Relaxed structures from a DFT study of an O vacancy near the interface of amorphous Al2O3 on ZnO(11-20)

They can include metastable forms and reference structures, such as a clean host or a free molecule. Learned potentials proposed many of the starting structures, and made any amorphous part.

A periodic cell (Al50O138Zn64), relaxed in r2SCAN:
252
Lattice="11.2082 0 0 0 10.4233 0 0 0 24.4161" pbc="T T T"
Zn 7.528 2.718 0.254
O 3.936 7.179 0.513
O 9.677 1.753 0.59
Zn 3.827 5.178 0.616
O 7.56 10.069 0.586
Zn 9.553 10.219 0.593
O 7.545 4.626 0.705
O 3.779 2.098 0.839
Zn 1.859 2.637 0.792
O 1.862 4.641 0.754
O 9.466 7.3 0.837
Zn 1.985 7.932 0.774
Zn 7.628 7.952 0.815
O 1.991 9.831 0.818
Zn 3.737 0.089 0.927
Zn 9.301 5.267 0.936
O 6.722 2.1 2.191
Zn 6.728 0.144 2.297
Zn 10.341 2.539 2.26
O 4.724 4.665 2.286
Zn 6.633 5.223 2.257
Zn 4.821 7.825 2.254
O 4.873 9.815 2.334
O 10.378 9.789 2.349
O 1.036 1.987 2.393
Zn 4.879 2.697 2.393
O 10.403 4.537 2.369
O 1.12 7.196 2.433
O 6.677 7.222 2.353
Zn 10.474 7.832 2.43
Zn 1.027 10.42 2.362
Zn 1.031 5.243 2.472
O 3.905 1.981 3.945
O 9.473 1.977 3.934
Zn 7.611 2.637 3.856
O 7.581 4.61 3.919
O 3.908 7.221 3.906
O 7.609 9.806 3.896
Zn 2.026 2.585 3.988
O 2.02 4.566 4.007
Zn 3.869 5.244 3.956
Zn 9.456 5.182 3.998
O 9.484 7.164 3.998
Zn 7.618 7.82 3.967
Zn 2.042 7.851 4.029
O 2.026 9.821 3.99
Zn 3.903 10.418 3.958
Zn 9.476 10.422 3.97
O 6.712 1.968 5.51
Zn 6.709 10.41 5.543
O 1.094 1.96 5.607
Zn 4.845 2.596 5.564
Zn 10.429 2.573 5.552
O 4.816 4.577 5.555
O 10.428 4.552 5.59
Zn 1.083 5.186 5.628
Zn 6.688 5.201 5.551
O 1.1 7.166 5.625
O 6.7 7.179 5.593
Zn 4.836 7.805 5.553
Zn 10.434 7.789 5.602
O 4.84 9.78 5.561
O 10.425 9.77 5.581
Zn 1.083 10.405 5.607
Zn 7.658 2.554 7.134
O 7.641 4.533 7.142
O 7.647 9.749 7.148
O 3.916 1.943 7.173
O 9.526 1.923 7.188
Zn 2.045 2.565 7.224
O 2.034 4.543 7.228
Zn 3.896 5.176 7.19
Zn 9.511 5.15 7.23
O 9.511 7.132 7.215
O 3.912 7.155 7.178
Zn 2.04 7.777 7.245
Zn 7.646 7.773 7.212
O 2.035 9.755 7.206
Zn 3.903 10.386 7.178
Zn 9.515 10.366 7.233
O 6.749 1.903 8.769
Zn 4.886 2.55 8.774
Zn 10.473 2.509 8.808
O 4.841 4.531 8.8
O 10.454 4.489 8.832
Zn 6.712 5.147 8.755
O 6.724 7.125 8.85
Zn 10.467 7.741 8.817
Zn 4.856 7.765 8.796
O 4.856 9.739 8.775
O 10.454 9.718 8.848
Zn 6.732 10.344 8.788
Zn 1.105 10.37 8.83
O 1.147 1.927 8.864
Zn 1.11 5.125 8.869
O 1.127 7.11 8.871
O 7.668 4.475 10.317
O 9.585 1.814 10.437
O 3.983 1.92 10.391
Zn 7.728 2.496 10.358
Zn 3.911 5.129 10.423
O 3.953 7.111 10.422
O 9.552 7.051 10.415
O 2.041 9.702 10.406
O 7.699 9.663 10.351
Zn 3.897 10.359 10.379
Zn 2.112 2.527 10.486
O 2.041 4.52 10.49
Zn 9.544 5.058 10.492
Zn 2.082 7.737 10.465
Zn 7.687 7.696 10.464
Zn 9.575 10.241 10.554
O 4.93 9.727 11.94
O 6.793 1.819 12.021
Zn 10.633 2.352 12.01
Zn 6.808 5.073 11.992
Zn 6.818 10.215 12.04
O 1.306 1.772 12.144
Zn 4.888 2.478 12.056
O 10.521 4.331 12.079
O 4.905 4.5 12.065
Zn 10.459 7.59 12.072
Zn 4.871 7.735 12.059
Zn 1.184 10.223 12.149
Zn 1.153 5.076 12.22
O 1.213 7.137 12.228
O 6.725 7.055 12.231
O 10.509 9.572 12.213
O 8.003 4.115 13.131
O 9.215 6.496 13.199
O 8.046 9.255 13.192
O 2.659 9.394 13.201
O 9.301 1.527 13.411
O 3.737 1.6 13.372
Al 7.75 2.429 13.414
O 2.471 4.162 13.383
O 3.748 6.766 13.394
Al 4.142 10.311 13.523
Al 9.654 4.808 13.649
Al 4.014 5.01 13.569
Al 7.845 7.549 13.585
Al 2.282 7.742 13.576
Al 2.18 2.386 13.757
Al 9.569 9.927 13.918
O 0.567 2.865 14.36
O 0.201 5.538 14.351
O 5.489 9.969 14.527
O 11.083 0.247 14.606
Al 10.386 1.94 14.846
O 6.776 1.987 14.809
O 4.922 4.227 14.848
O 9.892 8.324 14.86
O 9.516 3.703 15.092
Al 11.115 7.066 15.149
O 1.34 8.109 15.079
Al 1.275 4.341 15.301
O 7.487 7.312 15.33
Al 6.78 0.261 15.395
O 8.543 10.409 15.517
O 2.418 0.373 15.683
O 2.726 5.538 15.718
Al 0.983 9.85 15.701
O 2.517 2.981 15.764
Al 6.163 3.218 15.939
Al 3.782 4.146 16.25
O 6.872 4.851 16.259
O 4.925 7.694 16.288
Al 8.935 7.757 16.312
Al 6.272 6.513 16.429
O 10.148 1.813 16.613
O 10.297 6.64 16.652
Al 3.159 1.506 16.829
Al 9.981 3.57 16.794
O 4.657 2.673 16.911
O 0.373 4.366 16.89
Al 3.435 6.732 16.973
O 6.35 0.03 17.106
Al 9.453 0.172 17.089
O 11.105 9.733 17.209
O 7.275 2.735 17.347
O 4.563 5.373 17.459
Al 5.016 9.117 17.555
O 1.754 6.844 17.744
O 8.701 8.814 17.682
O 3.921 0.045 17.805
Al 7.431 4.565 17.915
Al 0.2 5.926 17.994
O 7.197 6.627 17.982
Al 7.037 1.261 18.244
O 9.194 4.43 18.154
O 2.167 1.616 18.421
O 3.944 7.89 18.44
O 8.689 0.747 18.626
O 2.784 4.173 18.861
Al 7.493 8.181 18.867
Al 11.126 9.041 18.863
Al 4.51 4.506 19.038
Al 1.332 3.062 19.098
O 10.698 7.322 19.126
Al 2.853 0.158 19.181
O 6.268 4.179 19.234
Al 2.405 7.68 19.162
O 1.657 9.262 19.302
O 10.874 2.403 19.367
O 0.401 4.769 19.418
Al 9.974 3.965 19.752
O 6.291 1.482 19.917
Al 9.695 1.273 20.088
O 10.405 9.961 20.194
O 8.65 2.789 20.317
Al 5.767 10.206 20.37
Al 6.973 3.139 20.526
O 2.191 6.663 20.493
O 8.118 7.746 20.474
Al 9.777 6.987 20.628
O 3.943 10.303 20.63
Al 2.316 4.824 20.668
O 4.188 4.745 20.782
O 1.778 3.051 20.87
O 9.469 5.252 20.901
O 6.874 4.391 21.809
O 11.023 7.647 21.764
O 6.641 9.652 21.823
O 1.395 0.175 22.024
O 10.146 1.186 21.974
Al 10.889 9.94 21.96
Al 5.28 5.091 22.106
O 5.45 6.851 22.142
Al 1.599 7.113 22.143
Al 7.095 7.795 22.103
Al 1.657 1.981 22.205
Al 3.158 10.127 22.315
O 1.819 5.288 22.363
Al 8.648 4.956 22.501
O 2.934 8.289 22.528
O 3.316 1.589 22.706
O 8.476 6.808 22.771
O 8.788 3.315 23.112
Al 10.122 2.278 23.373
Al 4.575 7.935 23.405
O 10.172 9.238 23.445
O 0.681 2.773 23.5
O 4.622 4.184 23.504
Al 10.22 7.378 23.548
O 6.131 1.588 23.629
O 10.297 5.338 23.596
O 4.517 9.824 23.571
Al 6.36 10.176 23.594
Al 4.56 2.406 23.667
Al 0.841 5.105 23.776
O 6.388 8.259 23.802
O 0.874 7.008 23.914

A periodic cell (Al50O138Zn64, charge +2), relaxed in r2SCAN:
252
Lattice="11.2082 0 0 0 10.4233 0 0 0 24.4161" pbc="T T T"
O 7.447 0.293 0.334
O 7.642 5.3 0.324
Zn 7.817 2.324 0.478
O 3.983 7.205 0.512
O 9.847 1.712 0.645
Zn 3.845 5.21 0.601
Zn 7.58 7.339 0.572
Zn 9.524 10.179 0.609
Zn 2.034 2.624 0.743
O 1.911 4.608 0.702
O 4.019 2.079 0.786
O 9.544 7.375 0.85
Zn 2.007 7.923 0.756
O 2.04 9.837 0.752
Zn 3.777 0.1 0.97
Zn 9.453 5.321 1.037
Zn 6.713 5.201 2.136
Zn 6.758 0.158 2.239
O 6.846 2.204 2.173
O 4.813 4.682 2.229
O 1.201 1.975 2.334
Zn 10.517 2.517 2.316
O 6.704 7.205 2.323
Zn 4.875 7.838 2.267
O 4.938 9.834 2.341
O 10.406 9.814 2.334
Zn 1.078 10.405 2.322
Zn 4.957 2.728 2.396
O 10.479 4.516 2.401
Zn 1.123 5.246 2.436
O 1.169 7.198 2.422
Zn 10.53 7.861 2.461
O 7.647 4.624 3.803
O 7.646 9.838 3.817
O 4.003 1.979 3.924
O 9.566 1.978 3.937
Zn 7.72 2.654 3.905
Zn 3.951 5.249 3.931
O 3.956 7.224 3.899
Zn 7.663 7.835 3.898
Zn 9.526 -0.001 3.983
Zn 2.12 2.581 3.984
O 2.099 4.562 3.973
Zn 9.52 5.199 4.03
O 9.527 7.172 3.996
Zn 2.092 7.847 4.028
O 2.074 9.821 3.956
Zn 3.953 10.416 3.988
O 6.775 1.96 5.486
O 4.881 4.57 5.528
Zn 6.749 5.209 5.481
O 6.754 7.184 5.533
Zn 6.755 10.397 5.511
O 1.167 1.948 5.579
Zn 4.904 2.588 5.582
Zn 10.504 2.564 5.58
O 10.487 4.543 5.591
Zn 1.15 5.175 5.605
O 1.145 7.156 5.61
Zn 4.885 7.796 5.559
Zn 10.481 7.782 5.612
O 4.885 9.776 5.588
O 10.474 9.765 5.575
Zn 1.142 10.39 5.599
Zn 7.697 2.544 7.137
O 7.675 4.526 7.09
O 7.679 9.739 7.124
O 3.968 1.924 7.177
O 9.564 1.909 7.184
Zn 2.095 2.546 7.219
O 2.082 4.525 7.209
Zn 9.548 5.139 7.23
Zn 3.948 5.159 7.173
O 3.954 7.141 7.174
O 9.542 7.119 7.205
Zn 2.08 7.758 7.24
Zn 7.677 7.757 7.176
O 2.08 9.739 7.205
Zn 3.952 10.365 7.232
Zn 9.553 10.352 7.229
Zn 6.734 5.12 8.715
O 1.176 1.904 8.848
O 6.771 1.888 8.757
Zn 4.901 2.521 8.809
Zn 10.502 2.491 8.814
O 4.862 4.506 8.801
O 10.481 4.471 8.832
Zn 1.14 5.104 8.844
O 6.737 7.1 8.799
Zn 4.873 7.749 8.808
Zn 10.495 7.724 8.812
O 10.492 9.703 8.843
Zn 1.155 10.344 8.838
Zn 6.746 10.33 8.757
O 1.155 7.091 8.86
O 4.868 9.728 8.872
O 7.676 4.463 10.301
O 7.695 9.633 10.334
O 9.585 1.796 10.431
O 3.997 1.872 10.426
Zn 7.732 2.488 10.355
Zn 3.928 5.125 10.414
O 9.558 7.04 10.4
O 3.966 7.114 10.444
Zn 7.688 7.658 10.412
O 2.07 9.68 10.439
Zn 2.13 2.508 10.468
O 2.056 4.502 10.48
Zn 9.552 5.046 10.48
Zn 2.084 7.712 10.465
Zn 9.575 10.225 10.517
Zn 3.939 10.311 10.53
O 6.782 1.801 12.018
Zn 10.611 2.339 12.005
Zn 6.802 5.034 11.975
Zn 6.818 10.215 11.979
O 1.291 1.759 12.126
Zn 4.871 2.435 12.096
O 10.497 4.31 12.089
O 4.896 4.463 12.063
Zn 10.434 7.572 12.074
Zn 4.846 7.74 12.1
Zn 1.153 10.203 12.139
Zn 1.129 5.058 12.183
O 6.694 7.032 12.172
O 1.179 7.116 12.232
O 10.465 9.568 12.204
O 4.941 9.741 12.238
O 7.966 4.075 13.158
O 9.167 6.463 13.167
O 7.961 9.262 13.236
O 2.594 9.378 13.241
O 9.269 1.487 13.434
O 3.707 1.601 13.445
Al 7.715 2.385 13.434
O 2.432 4.161 13.377
O 3.711 6.736 13.391
Al 3.993 4.983 13.542
Al 7.798 7.521 13.509
Al 2.248 7.71 13.574
Al 2.133 2.397 13.701
Al 9.618 4.783 13.659
Al 3.997 10.318 13.782
Al 9.543 9.938 13.876
O 0.535 2.843 14.354
O 0.147 5.51 14.373
O 11.055 0.229 14.634
O 6.694 1.903 14.81
O 4.851 4.192 14.848
O 9.938 8.312 14.76
Al 10.361 1.919 14.861
O 9.488 3.665 15.118
O 1.357 8.073 15.123
O 5.137 9.997 15.127
Al 11.128 7.044 15.161
Al 1.223 4.313 15.306
O 7.459 7.311 15.263
Al 6.75 0.249 15.544
O 8.501 10.359 15.542
O 2.434 0.314 15.672
O 2.637 5.521 15.746
Al 0.96 9.822 15.719
O 2.457 2.973 15.798
Al 6.089 3.183 15.93
O 4.884 7.562 16.109
Al 8.92 7.835 16.134
O 6.826 4.799 16.216
Al 3.727 4.153 16.26
Al 6.282 6.48 16.386
O 10.125 1.774 16.633
O 10.251 6.683 16.654
Al 3.084 1.537 16.837
Al 9.942 3.52 16.829
O 0.324 4.339 16.912
Al 3.382 6.729 16.91
Al 4.783 9.282 16.941
O 4.606 2.704 16.951
Al 9.432 0.153 17.12
O 7.221 2.683 17.34
O 11.104 9.709 17.259
O 6.363 10.343 17.281
O 4.521 5.398 17.464
O 8.704 8.821 17.559
O 3.889 0.143 17.791
O 1.641 6.863 17.792
Al 7.418 4.526 17.866
O 7.351 6.508 17.892
Al 0.134 5.873 17.966
O 9.171 4.398 18.189
O 3.862 8.051 18.17
Al 6.991 1.249 18.324
O 2.085 1.627 18.416
O 8.655 0.741 18.659
Al 8.377 7.63 18.766
O 2.745 4.196 18.857
Al 11.107 9.036 18.931
Al 4.497 4.493 19.01
Al 1.29 3.085 19.094
Al 2.45 7.724 19.111
Al 2.843 0.205 19.193
O 6.278 4.256 19.226
O 10.236 7.357 19.199
O 10.835 2.447 19.396
O 1.645 9.27 19.358
O 0.341 4.838 19.453
Al 9.935 3.999 19.836
O 6.23 1.664 19.936
Al 9.658 1.304 20.093
O 10.359 9.992 20.219
O 8.62 2.795 20.38
O 2.264 6.717 20.469
O 8 7.697 20.453
Al 6.982 3.283 20.557
Al 2.311 4.855 20.631
O 3.827 0.119 20.758
O 4.194 4.76 20.758
O 1.766 3.068 20.851
Al 9.621 6.92 20.982
Al 5.53 0.585 21.12
O 9.412 5.166 21.094
O 6.557 9.68 21.713
O 11.055 7.68 21.774
O 6.862 4.482 21.872
O 1.288 0.191 22.035
O 10.143 1.257 21.998
Al 7.054 7.89 22.021
Al 10.828 9.969 21.97
Al 5.251 5.155 22.096
Al 1.606 7.117 22.131
Al 1.476 2.015 22.172
O 5.445 6.913 22.196
O 1.792 5.305 22.309
Al 2.995 10.159 22.435
O 2.901 8.322 22.557
O 5.75 1.495 22.7
O 8.581 6.965 22.683
Al 8.493 4.958 22.826
O 3.035 1.626 22.9
Al 10.095 2.324 23.411
O 0.588 2.957 23.446
O 8.619 3.231 23.366
Al 4.559 7.986 23.411
Al 4.464 2.451 23.506
O 4.581 4.216 23.459
O 10.147 9.274 23.453
Al 6.325 10.195 23.481
O 10.267 5.313 23.638
Al 10.305 7.435 23.607
O 4.499 9.842 23.573
Al 0.819 4.979 23.712
O 6.493 8.384 23.8
O 0.89 6.972 23.915

A periodic cell (Al50O138Zn64, charge +2), relaxed in r2SCAN:
252
Lattice="11.2082 0 0 0 10.4233 0 0 0 24.4161" pbc="T T T"
Zn 7.579 2.747 0.257
O 3.962 7.211 0.503
O 9.688 1.816 0.567
Zn 3.865 5.211 0.608
O 7.597 10.091 0.614
Zn 9.589 10.271 0.597
O 1.898 4.684 0.706
O 7.598 4.658 0.681
Zn 2.009 7.958 0.749
O 3.809 2.139 0.829
Zn 1.891 2.688 0.782
O 9.498 7.325 0.812
Zn 7.663 7.983 0.836
O 2.028 9.859 0.8
Zn 9.352 5.303 0.932
Zn 3.766 0.13 0.953
O 6.748 2.12 2.19
Zn 6.672 5.234 2.238
Zn 6.755 0.167 2.324
Zn 10.371 2.559 2.258
O 4.76 4.682 2.272
Zn 4.847 7.841 2.254
O 4.9 9.834 2.349
O 10.411 9.816 2.344
Zn 1.066 0.012 2.352
O 1.066 2.005 2.367
Zn 4.905 2.713 2.399
O 10.444 4.556 2.354
Zn 1.072 5.265 2.44
O 1.146 7.217 2.408
O 6.702 7.232 2.352
Zn 10.501 7.857 2.415
O 3.929 1.984 3.95
O 9.498 1.982 3.925
Zn 7.638 2.645 3.854
O 7.613 4.617 3.908
Zn 3.902 5.248 3.945
O 3.935 7.227 3.908
O 7.638 9.808 3.912
Zn 9.507 0.004 3.97
Zn 2.049 2.588 3.971
O 2.051 4.57 3.98
Zn 9.488 5.189 3.978
O 9.513 7.172 3.982
Zn 7.644 7.821 3.963
Zn 2.068 7.856 4.007
O 2.053 9.827 3.992
Zn 3.932 10.42 3.982
O 6.728 1.963 5.505
Zn 10.454 2.568 5.537
Zn 6.708 5.196 5.531
Zn 6.728 10.407 5.543
O 1.118 1.953 5.597
Zn 4.859 2.589 5.574
O 10.456 4.547 5.574
O 4.837 4.572 5.557
Zn 1.112 5.179 5.596
O 1.127 7.161 5.61
O 6.719 7.174 5.589
Zn 4.856 7.8 5.554
Zn 10.462 7.784 5.581
O 4.857 9.779 5.607
O 10.454 9.765 5.59
Zn 1.115 10.398 5.609
Zn 7.674 2.549 7.113
O 7.658 4.527 7.14
O 3.937 1.93 7.202
O 9.539 1.91 7.181
Zn 2.066 2.552 7.203
O 2.056 4.53 7.21
Zn 9.529 5.143 7.194
Zn 3.917 5.167 7.182
O 9.533 7.126 7.206
O 3.936 7.15 7.198
Zn 2.063 7.765 7.218
Zn 7.669 7.763 7.191
O 2.056 9.744 7.235
O 7.664 9.741 7.167
Zn 3.925 10.374 7.225
Zn 9.537 10.354 7.223
Zn 6.704 5.147 8.72
O 6.754 1.895 8.761
Zn 4.885 2.531 8.805
Zn 10.497 2.497 8.775
O 4.843 4.514 8.819
O 10.477 4.474 8.807
Zn 1.133 5.112 8.832
O 6.73 7.123 8.837
Zn 10.492 7.725 8.79
Zn 4.869 7.766 8.803
Zn 6.723 10.343 8.76
O 1.163 1.901 8.859
O 1.152 7.098 8.864
O 4.846 9.745 8.892
O 10.47 9.703 8.874
Zn 1.132 10.343 8.851
Zn 7.732 2.549 10.301
O 7.651 4.518 10.322
O 9.575 1.82 10.424
Zn 2.132 2.511 10.445
Zn 9.543 5.034 10.426
Zn 3.933 5.136 10.429
O 9.543 7.028 10.397
Zn 2.126 7.709 10.433
Zn 7.683 7.663 10.435
O 7.694 9.639 10.365
O 4.001 1.882 10.458
O 2.066 4.502 10.47
O 4.011 7.126 10.475
O 2.021 9.678 10.491
Zn 3.883 10.325 10.505
Zn 9.56 10.263 10.515
Zn 6.75 10.291 11.877
O 6.798 1.861 11.969
Zn 10.641 2.345 11.966
O 10.502 4.312 12.036
Zn 6.819 5.143 11.998
Zn 10.458 7.58 11.988
O 1.297 1.726 12.113
Zn 4.878 2.481 12.106
O 4.927 4.512 12.1
Zn 1.137 5.057 12.148
Zn 4.908 7.679 12.147
O 1.16 7.112 12.151
O 4.922 9.702 12.213
Zn 1.094 10.178 12.185
O 6.851 7.148 12.291
O 10.323 9.543 12.292
O 8.015 4.152 13.121
O 2.454 4.134 13.341
O 3.628 6.726 13.348
O 2.55 9.361 13.33
O 3.704 1.541 13.447
O 9.288 1.491 13.428
Al 7.764 2.464 13.358
O 9.344 6.541 13.365
O 7.638 9.554 13.528
Al 9.68 4.75 13.63
Al 3.984 5 13.574
Al 2.136 7.672 13.56
Al 2.149 2.393 13.664
Al 7.913 7.641 13.734
Al 4.029 10.259 13.701
Al 9.5 10.002 13.978
O 0.539 2.835 14.301
O 0.142 5.467 14.313
O 6.67 1.922 14.649
O 11.098 0.202 14.658
Al 6.889 0.141 14.919
Al 10.383 1.915 14.864
O 4.884 4.197 14.863
Al 10.683 7.006 14.934
O 1.004 7.993 14.948
O 9.467 8.38 14.863
O 9.484 3.625 15.078
O 5.191 10.033 15.136
Al 1.212 4.317 15.232
O 7.27 7.147 15.283
O 8.469 0.183 15.651
O 2.5 2.772 15.707
O 2.65 5.391 15.675
Al 0.929 9.661 15.735
Al 6.072 3.09 15.895
O 4.597 7.515 15.889
O 2.621 10.213 15.969
Al 3.705 4.067 16.246
O 6.822 4.683 16.412
Al 6.047 6.392 16.445
Al 8.571 7.593 16.517
O 10.256 1.813 16.638
O 10.07 6.581 16.569
Al 4.205 9.221 16.617
Al 10.05 3.554 16.761
O 0.373 4.393 16.824
Al 3.283 6.652 16.834
Al 3.207 1.474 16.866
O 4.618 2.707 16.942
Al 9.49 0.206 17.141
O 11.131 9.732 17.229
O 7.11 2.332 17.345
O 4.57 5.451 17.414
O 1.659 6.837 17.645
O 8.737 8.956 17.639
O 7.106 7.086 17.741
O 4.223 0.193 17.776
Al 7.453 4.023 17.886
Al 0.114 5.965 17.915
O 3.755 8.078 18.024
O 9.169 4.282 18.108
O 2.232 1.563 18.409
Al 7.115 1.132 18.639
O 8.823 0.817 18.704
O 2.845 4.161 18.747
Al 7.537 8.426 18.831
Al 11.164 9.076 18.89
Al 4.571 4.5 18.985
Al 2.387 7.703 19.017
O 6.501 9.864 19.043
Al 3.017 0.112 19.122
Al 1.406 3.052 19.09
O 10.653 7.362 19.081
O 6.332 4.156 19.222
O 0.421 4.803 19.325
O 1.717 9.299 19.263
O 10.961 2.431 19.422
Al 10.033 3.998 19.741
Al 9.797 1.317 20.16
O 6.322 1.683 20.205
O 10.47 9.99 20.223
O 8.698 2.848 20.302
O 2.283 6.724 20.395
O 8.061 7.827 20.408
Al 5.766 0.027 20.577
Al 2.375 4.888 20.615
Al 9.739 7.064 20.635
O 3.987 10.329 20.64
Al 7.06 3.272 20.663
O 4.244 4.813 20.708
O 1.883 3.116 20.834
O 9.504 5.307 20.855
O 11.071 7.729 21.711
O 6.924 4.573 21.834
O 6.679 9.707 21.871
O 1.433 0.241 22.03
O 10.181 1.213 21.991
Al 10.95 9.963 21.982
Al 5.286 5.183 22.085
O 5.452 6.941 22.105
Al 1.638 7.176 22.075
Al 7.114 7.855 22.101
Al 1.718 2.047 22.181
O 1.84 5.358 22.282
Al 3.17 10.17 22.342
Al 8.724 5.035 22.498
O 2.96 8.338 22.508
O 3.37 1.633 22.687
O 8.576 6.915 22.671
O 8.81 3.36 23.038
Al 10.153 2.343 23.357
Al 4.599 7.983 23.408
O 0.715 2.858 23.45
O 4.639 4.233 23.458
Al 10.277 7.436 23.537
O 10.236 9.283 23.466
O 6.171 1.624 23.638
O 10.327 5.381 23.561
O 4.55 9.861 23.58
Al 6.396 10.206 23.645
Al 4.601 2.453 23.664
Al 0.881 5.138 23.717
O 6.426 8.273 23.812
O 0.911 7.042 23.864
